Calculations on BrCs2I3Pb (space group Immm) with hybrid DFT (HSE06) yield a calculated bandgap of 2.47 eV.
With MN12-SX, we obtain for GeSi3 (space group Pmmn) (+1.5% biaxial strain in the (001) plane) a calculated bandgap of 0.79 eV.
Calculations on AuPdSn (space group F-43m) (at the lattice parameters of AuInSn) with hybrid DFT (HSE06) yield a calculated bandgap of 0.00 eV.
With hybrid DFT (HSE06), we obtain for K2Li2TiTe4 (space group C222) a calculated bandgap of 1.83 eV.
Calculations on BaCd2SrZn2 (space group P-3m1) with hybrid DFT (HSE06) yield a calculated bandgap of 0.00 eV.
Calculations on Cs3Cu2P2Rb (space group Pm) with r2SCAN+D4 yield a calculated bandgap of 0.96 eV.
With CAM-B3LYP, we obtain for AuIn2SbTe2 (space group I-4m2) a calculated bandgap of 2.08 eV.
With r2SCAN+SOC, we obtain for AgCu5Pt2 (space group P4/mmm) a calculated bandgap of 0.00 eV.
With hybrid DFT (HSE06), we obtain for As2Ga2In3P3 (space group Imm2) (+2% isotropic strain within the (001) plane) a calculated bandgap of 1.05 eV.
With TM, we obtain for zinc-blende GaBi (space group F-43m) a calculated bandgap of 0.00 eV.
With r2SCAN0, we obtain for AsIn4PSb2 (space group Cm) a calculated bandgap of 1.23 eV.
Calculations on Ga4AlP2BiSb2 (space group Cm) with HSE12s yield a calculated bandgap of 0.83 eV.
Calculations on SeSr9Te2 (space group C2/m) with hybrid DFT (HSE06) yield a calculated bandgap of 0.00 eV.
With hybrid DFT (HSE06), we obtain for Au3Cl3Cs3K2Rb (space group Cm) a calculated bandgap of 3.28 eV.
With r2SCAN+SOC, we obtain for Al4AsN2P (space group P3m1) a calculated bandgap of 0.00 eV.
With DFT (PBEsol), we obtain for CaNi2SrZn (space group Imm2) (at the lattice parameters of SrCaPd2Zn) a calculated bandgap of 0.00 eV.
Calculations on CoNbRuSi2 (space group I-4m2) with DFT (r2SCAN) yield a calculated bandgap of 0.00 eV.
Calculations on PbSSeSn (space group Cm) with r2SCAN0 yield a calculated bandgap of 2.20 eV.
Calculations on PdPtSe4 (space group P21/c) with revPBE0 yield a calculated bandgap of 1.73 eV.
With r2SCAN+rVV10+SOC, we obtain for EuGe2-type BaSi2 (+0.75% isotropic strain within the (10-10) plane) a calculated bandgap of 0.00 eV. As measured, unstrained BaSi2 (phase not stated) has a band gap of 1.3 eV (indirect, approximate).
Calculations on ordered PtS0.25Se1.75 (space group P3m1) with DFT (r2SCAN) yield a calculated bandgap of 0.00 eV.
Calculations on ordered Al0.25In0.75O (space group Amm2) with evGW0@r2SCAN yield a calculated bandgap of 2.66 eV.
Calculations on Si2SnGe (space group Cc) (+2% uniaxial strain along [001]) with hybrid DFT (HSE06) yield a calculated bandgap of 0.99 eV.
Calculations on As2HfNa2 (space group P-3m1) (at the lattice parameters of Na2ThAs2) with hybrid DFT (HSE06) yield a calculated bandgap of 0.77 eV.
Calculations on Ga2O3 (space group Pbcn) (-2% uniaxial strain along [001]) with evGW0@PBEsol yield a calculated bandgap of 4.54 eV. In experiments on unstrained Ga2O3 (C2/m), the band gap is 4.8 eV (approximate).
Calculations on In2Al2PAs3 (space group R3m) with HISS yield a calculated bandgap of 1.63 eV.
Calculations on C49 Si2Zr (pressurized to 6 GPa) with hybrid DFT (HSE06) yield a calculated bandgap of 0.00 eV. In the lab, Si2Zr (Cmcm) at ambient pressure shows a band gap of 0 eV (metallic, no gap).
With evGW0@r2SCAN, we obtain for Ag2GeTe2S (space group Cmc21) a calculated bandgap of 0.68 eV.
Calculations on YMn2SnSi (space group Cmcm) with AM05 yield a calculated bandgap of 0.00 eV.
With hybrid DFT (HSE06), we obtain for ordered Ni2Si0.5Ge0.5 (space group Imma) a calculated bandgap of 0.00 eV.
Calculations on Cs2CuF6K double perovskite ((111) in-plane biaxial strain of -2.4%, no out-of-plane cell relaxation) with hybrid DFT (HSE06) yield a calculated bandgap of 4.20 eV.
With ωB97X, we obtain for Na2O (space group P42/mnm) a calculated bandgap of 7.01 eV.